With DFT (r2SCAN), we obtain for Ca2LuO2N (I4/mmm) a total magnetic moment per atom of 0.0 μ_B/atom.

Calculations on NaSnP (R3m) with DFT (r2SCAN) yield a total magnetic moment per atom of 0.0 μ_B/atom.

Calculations on Na5As2H (P4mm, no. 99) with DFT (PBEsol) yield a total magnetic moment per atom of 0.0 μ_B/atom.

With r²SCAN+rVV10, we obtain for BaSrBr4 (Pmc21, no. 26) a total magnetic moment per atom of 0.0 μ_B/atom.

With r²SCAN+rVV10, we obtain for Ac3GaN (Pm-3m, no. 221) a total magnetic moment per atom of 0.0 μ_B/atom.

Calculations on Li6Nd(BO3)3 (P21/c) with DFT (r2SCAN) (remark: 4f moments left out) yield a total magnetic moment per atom of 0.0 μ_B/atom.

With DFT (r2SCAN), we obtain for PbPt2Se3 (P41212, no. 92) a total magnetic moment per atom of 0.0 μ_B/atom.

With DFT (r2SCAN), we obtain for CsBiRe2O9 (P-1, no. 2) a total magnetic moment per atom of 0.0 μ_B/atom.

Calculations on CsSiPTe (P21/c, no. 14) with r²SCAN+rVV10 yield a total magnetic moment per atom of 0.0 μ_B/atom.

Calculations on In2GaAl5As8 (P-42m, no. 111) with r²SCAN+rVV10 yield a total magnetic moment per atom of 0.0 μ_B/atom.

With DFT (r2SCAN), we obtain for ScNi4Au (F-43m, no. 216) (remark: the magnetic order is undecided) a total magnetic moment per atom of 0.2 μ_B/atom.

With DFT (r2SCAN), we obtain for RhIr3B (R3m, no. 160) a total magnetic moment per atom of 0.0 μ_B/atom.

With DFT (r2SCAN), we obtain for ZrTi2O3 (P-6) a total magnetic moment per atom of 0.0 μ_B/atom.

With r²SCAN+rVV10, we obtain for Ca2Tl2N (P-3m1, no. 164) a total magnetic moment per atom of 0.0 μ_B/atom.

Calculations on Y2NiGa3 (P3m1, no. 156) with DFT (r2SCAN) yield a total magnetic moment per atom of 0.0 μ_B/atom.

With DFT (r2SCAN), we obtain for V2ZnB2 (Cmmm, no. 65) (remark: the magnetic order is undecided) a total magnetic moment per atom of 0.0 μ_B/atom.

Calculations on NbBeB (I41md, no. 109) with DFT (r2SCAN) yield a total magnetic moment per atom of 0.0 μ_B/atom.

With r²SCAN+rVV10, we obtain for Rb2Cu2SiSe4 (C222, no. 21) a total magnetic moment per atom of 0.0 μ_B/atom.

With optB86b-vdW, we obtain for YSbO2I2 (Cm, no. 8) a total magnetic moment per atom of 0.0 μ_B/atom.

Calculations on Li3HS (Pm-3m, no. 221) with r²SCAN+D4 yield a total magnetic moment per atom of 0.0 μ_B/atom.

With r²SCAN+rVV10, we obtain for AgI (Cmcm, no. 63) a total magnetic moment per atom of 0.0 μ_B/atom.

With DFT (r2SCAN), we obtain for Li2Hg2GeTe5 (P1, no. 1) a total magnetic moment per atom of 0.0 μ_B/atom.

With DFT (r2SCAN), we obtain for Cr6IrSi (Pm-3, no. 200) a total magnetic moment per atom of 0.0 μ_B/atom.

Calculations on Sc2TcAg (P4/mmm, no. 123) with DFT (r2SCAN) yield a total magnetic moment per atom of 0.0 μ_B/atom.